| Crystal | Case | Functional | Remark | Nuclear quadrupole coupling constant of ⁸⁷Sr [MHz] |
|---|---|---|---|---|
| 2H-AlN | strontium replacing aluminum, charge +2, spin 3/2, about Cs symmetry, nucleus: Sr with 5 N at 2.26 to 2.93 Å, part of the defect, 2.3 Å from the atom with the most spin | PBEsol on HSE06 geometries | the ground state is unsure; rough, as it's sensitive to the k-mesh | -3.22 |